Simulation summary

At the HSE06 at r2SCAN's lattice level, N incorporated on the O sublattice paired with Hf incorporated on the Al sublattice in alpha-aluminium oxide (No. 167) (charge state 0, C1 symmetry) (remark: the structure may be metastable in r2SCAN) shows an average distance between the defect N atom and 2 neighboring Al atoms of 1.851 Å.